Simulation summary

| Formula | Space group | Case | Method | Result |
|---|---|---|---|---|
| MnFeCo$_2$Ni$_2$ | P4mm, #99 | 1:1 superlattice | MEAM (force field) | Voigt–Reuss–Hill shear modulus 69.25 GPa; E$_{Hill}$ 184.8 GPa; Poisson's ratio ν$_H$ in the Hill approximation 0.334; longitudinal sound velocity v$_l$ (polycrystalline) 5.742 km/s; shear sound speed (polycrystalline) 2.866 km/s; Debye temperature from elastic wave velocities 425.8 K |
| HfZrCo4 | F-43m | 1 + 1 superlattice | PET-OMat-S (machine-learned potential) | Voigt–Reuss–Hill shear modulus 71.29 GPa; E$_{Hill}$ 186.9 GPa; maximum zone-centre phonon frequency ω$_{max}$ of the modelled cell 304.1 cm^-1; Poisson's ratio ν$_H$ in the Hill approximation 0.311; longitudinal sound velocity v$_l$ (polycrystalline) 5.020 km/s; shear sound speed (polycrystalline) 2.630 km/s |
| ordered CoNiSi$_{0.5}$Ge$_{1.5}$ | P1, #1 | 2:2 superlattice | PET-OMat-S (machine-learned potential) | Voigt–Reuss–Hill shear modulus 63.94 GPa; E$_{Hill}$ 168.3 GPa |
| Y$_3$Ge$_2$F | P-4m2, #115 | - | PET-MAD-S 1.6 (machine-learned potential) | Voigt–Reuss–Hill shear modulus 16.63 GPa; E$_{Hill}$ 46.16 GPa; elastic modulus C$_{11}$ 95.94 GPa; elastic modulus C$_{12}$ 48.72 GPa; elastic modulus C$_{13}$ 57.46 GPa; elastic modulus C$_{33}$ 96.53 GPa |
| CoPtNi | P3m1, #156 | - | EAM (force field) | Voigt–Reuss–Hill shear modulus 57.77 GPa; E$_{Hill}$ 157.2 GPa; elastic modulus C$_{11}$ 288.2 GPa; elastic modulus C$_{12}$ 155.9 GPa; elastic modulus C$_{13}$ 129.4 GPa; elastic modulus C$_{33}$ 280.6 GPa |
| FePdNiPt | P4/mmm, #123 | 1:1 superlattice | MACE-MPA-0 (machine-learned potential) | Voigt–Reuss–Hill shear modulus 88.81 GPa; E$_{Hill}$ 231.9 GPa; elastic modulus C$_{11}$ 287.6 GPa; elastic modulus C$_{12}$ 154.7 GPa; elastic modulus C$_{13}$ 161.7 GPa; elastic modulus C$_{33}$ 261.9 GPa |
| WSeS | P-6m2, #187 | 2:2 superlattice | PET-OMat-S+D3(BJ) (machine-learned potential) | Voigt–Reuss–Hill shear modulus 39.20 GPa; E$_{Hill}$ 96.02 GPa; Poisson's ratio ν$_H$ in the Hill approximation 0.225 |
| ordered ThSi$_{0.5}$Ge$_{0.5}$Te | P4/mmm, #123 | 1:1 superlattice | SevenNet-0 (machine-learned potential) | Voigt–Reuss–Hill shear modulus 28.95 GPa; E$_{Hill}$ 76.68 GPa; Poisson's ratio ν$_H$ in the Hill approximation 0.324; longitudinal sound velocity v$_l$ (polycrystalline) 3.647 km/s; shear sound speed (polycrystalline) 1.859 km/s; Debye temperature from elastic wave velocities 206.5 K |